DFT results

wurtzite AlN (space group P63mc), Ca on Al's site next to Hf on Al's site, charge +1, spin 1/2, about C1 symmetry, nucleus: N with 3 Al at 1.90 to 1.94 Å and 1 Ca at 2.19 Å, with the most spin; r²SCAN on HSE06 geometries; quadrupole coupling eQVzz/h of ¹⁴N: 4.42 MHz; net spin on the atom (in its Voronoi cell): 0.682 electrons